First-principles data

Calculations on Ba substituting for Ca (next to 2 Ca and 10 Sr) in Sr5Ca3 [I4/mmm] (1 in 12) with PBEsol yield an average DOS within approximately ±0.4 eV of the Fermi level of 1.130 states/eV per atom.
Calculations on a boron substitutional on carbon (BC) (next to 2 Hf and 4 Ta) in cubic HfTa3C4 [No. 221] (1 out of 16) with PBE (remark: doubtful) yield an average DOS within approximately ±0.4 eV of the Fermi level of 0.301 states/eV per atom.
With WC, we obtain for monoclinic TaW3Si8 [No. 12] an average DOS within approximately ±0.4 eV of the Fermi level of 0.208 states/eV per atom.
With LDA, we obtain for a germanium substitutional on silicon (GeSi) in hexagonal Ti5Si3 (pentatitanium trisilicide) [No. 193] (16.7% Ge doping) an average DOS within approximately ±0.4 eV of the Fermi level of 0.708 states/eV per atom.
With PBE, we obtain for tetragonal CaGaN [No. 129] (remark: doubtful) an average DOS within approximately ±0.4 eV of the Fermi level of 0.142 states/eV per atom.
Calculations on Ba substituting for Sr in SrCa5 [C2/m] (1 in 6) with r2SCAN yield an average DOS within approximately ±0.4 eV of the Fermi level of 1.111 states/eV per atom.
Calculations on a mercury substitutional on aluminum (HgAl) (site 5 of 5) in trigonal GaAl5N3As3 [No. 156] (20% Hg doping) with PBE+D3 yield an average DOS within approximately ±0.4 eV of the Fermi level of 0.169 states/eV per atom.
With r2SCAN, we obtain for CsOs2O6 [Fd-3m] (remark: doubtful: the average over energy may be far from the value at the Fermi level itself, and can even change the other way) an average DOS within approximately ±0.4 eV of the Fermi level of 0.598 states/eV per atom.
With r2SCAN+rVV10, we obtain for a neutral gold-on-phosphorus antisite defect (AuP) (next to 1 Au and 3 Tl) in rhombohedral TlAuP2 [No. 160] (calculated in a cell of 28 atoms) an average DOS within approximately ±0.4 eV of the Fermi level of 0.479 states/eV per atom.
Calculations on a neutral vacancy on the tungsten sublattice (VW) in hexagonal WMoN2 [No. 194] (biaxially strained by +0.75% in the (0001) plane (ordered-cell indices), supercell of 32 atoms) with PBE yield an average DOS within approximately ±0.4 eV of the Fermi level of 0.396 states/eV per atom.
With r2SCAN+rVV10, we obtain for an iridium substitutional on ruthenium (IrRu) (next to 8 Ru and 4 Ta) in tetragonal TaNbRu6 [No. 123] (1 out of 24) an average DOS within approximately ±0.4 eV of the Fermi level of 1.055 states/eV per atom.
Calculations on a nickel substitutional on cobalt (NiCo) in Heusler TiCo2Sn [No. 225] (25% Ni doping) with PW91 yield an average DOS within approximately ±0.4 eV of the Fermi level of 0.694 states/eV per atom, a cell spin magnetic moment of 2.753 μB and a maximum spin magnetic moment on a single atom of 1.104 μB.
With r2SCAN, we obtain for orthorhombic RuIr3O8 [No. 65] an average DOS within approximately ±0.4 eV of the Fermi level of 0.471 states/eV per atom.
Calculations on orthorhombic Ta3Nb2C5 [No. 71] with r2SCAN (remark: doubtful) yield an average DOS within approximately ±0.4 eV of the Fermi level of 0.311 states/eV per atom.
With rev-vdW-DF2, we obtain for a neutral S vacancy (site 4 of 4) in W3VS8 [Pmm2] (24-atom cell) (remark: doubtful) an average DOS within approximately ±0.4 eV of the Fermi level of 0.272 states/eV per atom.
Calculations on ZrPtSe3Te [P3m1] with PBE+D3(BJ) yield an average DOS within approximately ±0.4 eV of the Fermi level of 0.262 states/eV per atom.